DFT results

crystal & symmetry & system & method & remark & result \\
\hline
SiMe3(NMe2) adsorbed on bare Cu(110) & - & coverage 0.93 per nm², intact & r²SCAN+rVV10 & this method missed its lab check & adsorption energy (negative if bound) -1.30 eV \\
a Si dangling bond (backed by three Si) with Sb in place of the Si near the interface of SiO2 on Si0.75Ge0.25(001) strained to Si & - & 0.8 Å into the Si0.75Ge0.25 from interface 2 & HISS & one site in one model; shallow levels aren't counted & stable charge across the gap of Si0.75Ge0.25 0.00 e \\
rock salt Al0.75Sc0.25N with As on 4.17% of the anion sites & - & stress-free, one quasi-random Al36Sc12N46As2 cell & DFT (LDA) & not checked against measurements & lattice constant a 4.198 Å \\
wurtzite OZn & P63mc & Os dopant on a Zn site (OsZn), net spin 1 μB at charge +3 and 0 μB at charge +2 & HISS & such values missed their lab check & vertical emission energy if radiative (electron capture at charge +3) 1.18 eV; vertical photoionization energy (electron release from charge +2) 3.08 eV; vertical emission energy if radiative (hole capture at charge +2) 0.38 eV; vertical photoionization energy (hole release from charge +3) 2.28 eV \\
zinc blende GaN with Ca on 16.7% of the cation sites and Nb on 8.33% of the cation sites & - & stress-free, one quasi-random Ga36Ca8Nb4N48 cell & r²SCAN+rVV10 & - & mean Bader charge of Ga 1.62 e; mean Bader charge of Nb 2.33 e; mean Bader charge of Ca 1.44 e; mean Bader charge of N -1.65 e \\
W36Si54C10 (amorphous) & - & melt-quenched & DFT-PBEsol & a learned potential made the glass & typical distance from C to the nearest C 2.94 Å; typical distance from C to the nearest W 2.08 Å; typical distance from C to the nearest Si 2.11 Å; typical distance from W to the nearest W 2.85 Å; typical distance from W to the nearest Si 2.48 Å; typical distance from Si to the nearest Si 2.48 Å \\
NNb2 & P-31m & Rh diffusing by the vacancy mechanism, on Nb's site, paired with a vacancy of Nb, rich limits set by the pure elements or spontaneous vacancies, ignoring other compounds & RPBE on r²SCAN geometries & the same calculation in r2SCAN missed its lab check; diffusion in real samples may be far faster & activation energy of diffusion with equilibrium vacancies (Nb-rich) 5.04 eV; activation energy of diffusion with equilibrium vacancies (N-rich) 3.82 eV \\
the aqueous oxidation of the Al-N bond of AlCl2(H2O)-NH2 (a cluster model of AlN) by H2O2 & - & 3 further explicit waters, etchant at 1 mol/L, multistep oxidation & ωB97M-V/SMD//B3LYP-D4 & this method missed its lab check; B3LYP-D4 and ωB97M-V disagree, so the saddle may be misplaced; probably too high, as this functional overestimates saddles with a long O-O bond; the metal has fewer neighbors than in many solids, so may react far more easily than its film; the metal may hold too few waters; ωB97M-V's barriers on metals are below measured ones & Gibbs energy barrier at 25 °C (largest rise from the reactants or any minimum reached first) 164.7 kJ/mol; log10 of the Eyring rate per bond in s⁻¹ (25 °C, 1 mol/L of etchant) -16.1 \\
GB diffusion of H in bcc Mo (along the Σ5(310)[001] STGB) & - & - & RPBE & the same calculation in r2SCAN missed its lab check & segregation energy from its most stable site in bulk Mo (negative if bound) -0.74 eV \\
ferroelectric Pca2_1 HfO2(001) film sandwiched between W(110) electrodes under short-circuit conditions & - & 8 cation planes thick, bcc W strained to fit the film, abrupt single-domain model, polarization counted from cubic fluorite, with 1/2 O added for each outermost cation at its top interface, polarized toward the top interface, planes counted from the interface that the polarization points away from & r²SCAN+rVV10 & not checked against measurements & out-of-plane polar cation-anion offset in cation plane 8 0.38 Å \\
bare Pd(111) surface & - & ordered monolayer of the thiol C10H5F17S (R-SH → RS* + ½ H2, R = 1H,1H,2H,2H-perfluorodecyl) & optB88-vdW on rev-vdW-DF2 geometries & not checked against measurements; r2SCAN+rVV10's magnetism here may be an artefact; a small difference, which magnifies errors & reaction energy per added molecule (on going from 2.54 to 3.05 per nm², negative if favourable) -2.0 eV; reaction energy per added molecule (on going from 3.05 to 3.81 per nm², negative if favourable) -2.4 eV \\
the reaction Ni(CH2CHCH2)* + O* → Ni* + CH2CHCH2O* on Ni(111) & - & - & optB88-vdW//rev-vdW-DF2 & this method puts whole depositions too far uphill & reaction energy (each species adsorbed separately) 0.86 eV \\
AlN(10-10) with one NH2 on each surface Al atom and one H on each surface N atom & - & Cl atom (bonded to Mo; Cl-Mo 2.54 Å) of intact adsorbed MoO2Cl2, coverage 1.08 per nm² & r²SCAN+rVV10 & - & height above the adsorbate-free surface's top heavy atom 1.6 Å \\
HfO4Zr & Pc & Y–H complex (Y_{Zr}–H_{i}), polar orthorhombic phase, Hf and Zr in alternate (001) planes, charge +1, spin 1/2, about C1 symmetry, nucleus: Hf with 7 O at 2.09 to 2.26 Å, 2.1 Å from the atom with the most spin & DD-PBE0 on HSE06 geometries & a lower, rearranged state exists; the isotropic part lacks core polarization & isotropic ¹⁷⁷Hf hyperfine coupling a -17.0 MHz; axial ¹⁷⁷Hf hyperfine coupling b (A∥ = a + 2b) -0.51 MHz \\
Al(C2H5)F2(ads) → Al(C2H5)F(ads) + F(ads) on Al-terminated NiAl(100) & - & - & optB88-vdW//rev-vdW-DF2 & the same calculation in rev-vdW-DF2 missed its lab check & activation barrier from the adsorbed reactant 0.40 eV; energy of the transition state relative to the gas-phase reactant -2.25 eV \\
amorphous SiO2 surface with 4.1 OH groups per nm² & - & band of the torsion of OH bonded to Si (mixed with the motion of the slab's own bonds; skeletal bend at Si bonded to four O; one mode per cell) at the reacting site before the step O-H* + (O)2Hf(C5H5)(NMe2)* → (O)3Hf(C5H5)* + HNMe2 (earlier: HfCp(NMe2)3 binds at O-H and loses NMe2 as HNMe2, then the grafted group loses NMe2 as HNMe2 to another O-H), 1.5 nm² cell & DFT-PBEsol & such values missed their lab check in r2SCAN+rVV10; one small patch, and a learned potential made the glass; less sure, as it couples to atoms that were held & harmonic wavenumber 817 cm-1 \\
clean InP(110) slab & - & surface In atom (bonded to 3 P, and to O of the adsorbate; 0.4 Å below the adsorbate-free surface's top heavy atom) beside intact adsorbed RuO4, coverage 0.68 per nm² & r²SCAN+rVV10 & partly dissociated, with a bond stretched by over 18%; at best metastable, as a reacted form is lower & shortest bond length In-P 2.54 Å; longest bond length In-P 2.55 Å; bond length In-O (to the adsorbate) 2.17 Å \\
HfO2 & Pca21 & C–Ti complex (CO–TiHf), charge +2, at a 3-fold site of O, C1 symmetry & PBEsol at r²SCAN's lattice & - & mean distance from C to 2 O neighbours (for the defect's C) 1.462 Å \\
4L GaSe (stacking sequence AbbA CaaC AccA CbbC, from the bottom) & - & sites lettered from the bottom, anions in capitals & HSE06 on r²SCAN+rVV10 geometries & not checked against measurements & theoretical band gap 2.13 eV \\
gaseous Ru(OOH)Cl3 & - & - & PW6B95-D3(BJ)//ωB97X-D3(BJ) & - & energy of the triplet relative to the singlet 15.9 kJ/mol \\
atomic Mo adsorbed on Si-terminated Mo3Si(110) precovered with 17.7 Si per nm² & - & 1.35 nm² cell & rev-vdW-DF2 & this method missed its lab check on clean surfaces; the surface itself rearranges; an adsorbed state may be short-lived; the search may have missed a lower arrangement of the layer & formation energy (against Mo(s)) 0.54 eV; change in adsorption energy from the clean surface (positive if weaker) -0.65 eV \\
Ga vacancy near the interface between HfO2 and GaAs(110) & - & 3.3 Å into the GaAs from interface 2, the lower (110) face of GaAs against HfO2, at a site bonded to 4 As & DFT-HSE06 & one site in one model; this method missed its lab check & isotropic As-75 hyperfine coupling of the atom with the most spin (charge state -2) 425.9 MHz \\
Si(110) surface with each topmost Si atom bonded to one H atom & - & etch step (*Si)(*SiH)2SiH + Cl2(g) → (*SiH)2SiHCl + *SiCl (Cl2 breaking the Si-Si back bond), 1.25 nm² cell & HSE06-D3(BJ)//r²SCAN+rVV10 & its k-points omit Γ, so the gap may be too wide & theoretical gap of the thin slab with its surface states (before the step) 2.51 eV; highest occupied level of the slab (before the step, relative to vacuum) -5.54 eV; lowest unoccupied level of the slab (before the step, relative to vacuum) -3.03 eV; theoretical gap of the thin slab with its surface states (after the step, with any gaseous product gone) 2.53 eV; highest occupied level of the slab (after the step, with any gaseous product gone, relative to vacuum) -5.90 eV; lowest unoccupied level of the slab (after the step, with any gaseous product gone, relative to vacuum) -3.36 eV \\
rock-salt MgO & - & B–Ti complex (BMg–TiMg), charge 0, spin 3/2, about C1 symmetry & r²SCAN on HSE06 geometries & a state with opposed spins is lower; the ground state is unsure & net spin on all the B atoms 0.67 electrons; net spin on all the Mg atoms 0.13 electrons; net spin on all the O atoms 0.55 electrons; net spin on all the Ti atoms 1.66 electrons \\
unbroken Hf-O bond near the interface of monoclinic HfO2(001) on top of amorphous SiO2 & - & 0.1 Å into the monoclinic HfO2 from interface 2, total charge 0, reaction: among the atoms of Hf-O + H2, a step that breaks Si-O and H-H and forms Si-H, Si-O and O-H & r²SCAN+rVV10 & one path at one site in one model; a more direct path may be much lower; not checked against measurements & forward barrier 2.19 eV; reverse barrier 0.79 eV \\
S-decorated V_O near the interface between the (100) face of orthorhombic Hf0.5Zr0.5O2 and amorphous SiO2 & - & 0.7 Å into the orthorhombic Hf0.5Zr0.5O2 from interface 1 & TASK & one site in one model; a metastable level in HSE06; the same calculation in HSE06 missed its lab check & transition level above valence band of orthorhombic Hf0.5Zr0.5O2 (+2/+1) 2.15 eV; transition level above valence band of orthorhombic Hf0.5Zr0.5O2 (+1/0) 1.26 eV \\
GaN & F-43m & in shear on (111) along [11-2], other stresses relaxed & DFT-r2SCAN & not checked against measurements; another distortion may set in much earlier & engineering shear strain at the peak stress 45.5 % \\
H in place of one Mo atom 1.7 Å below the Si-terminated hexagonal MoSi2(10-11) surface & - & H sits at the side of the vacancy, whose formation is included & r²SCAN+rVV10 on rescaled rev-vdW-DF2 geometries & the same calculation in rev-vdW-DF2 missed its lab check on pure metals; metastable, as the impurity lies lower away from the site & substitution energy (H taken from gaseous ½ H2, Mo returned to solid Mo) 2.60 eV; segregation energy (from the like site 4.6 Å deep, negative if this site is favored) -1.12 eV \\
bare tetragonal SrTiO3(001), TiO2-ended & - & ordered monolayer of the amine C18H39N (R-NH2 → RNH2*, R = octadecyl), 3.3 molecules per nm², 1 per cell & r²SCAN+rVV10 on rev-vdW-DF2 geometries & not checked against measurements & reaction energy per molecule (from the uncoated surface and the gas, negative if favourable) -2.73 eV \\
cleavage of AlHI2* into AlHI* and I* on the Al/Cu-terminated (101) surface of θ-phase CuAl2 & - & - & rev-vdW-DF2 & this method puts whole depositions too far uphill & reaction energy (each species adsorbed separately) -0.13 eV \\
vapor-phase conversion of Zr(CH3)3Cl and Al(CH3)3 into Zr(CH3)4 and Al(CH3)2Cl by exchange of ligands & - & - & ωB97M-V//ωB97X-D3(BJ) & not checked against measurements & reaction enthalpy at 298 K 42.8 kJ/mol; Gibbs energy of reaction at 100 °C and 1 bar 38.5 kJ/mol; Gibbs energy of reaction at 200 °C and 1 bar 37.2 kJ/mol; Gibbs energy of reaction at 300 °C and 1 bar 35.8 kJ/mol; Gibbs energy of reaction at 400 °C and 1 bar 34.3 kJ/mol \\
clean Ge(100)-p(2×2) buckled-dimer surface after addition of 0.8 O atoms per nm² & - & recoil ejection of GeO from the surface, kick along the outward normal to the group GeO as a whole with ligands that it shared with its neighbours, which has 2 Ge-Ge and 1 O-Ge bonds to the surface and whose Ge lies 0.07 Å below the highest atom, 1.28 nm² cell at 0 K & r²SCAN molecular dynamics & this method missed its lab check on differences between elements' cohesive energies; a weaker kick sends it skimming sideways, and might free it in the end; the threshold for a recoil of one of its atoms alone could be quite different & threshold recoil energy 5.22 eV; ratio of the threshold recoil energy to the frozen-atom removal energy 1.17 \\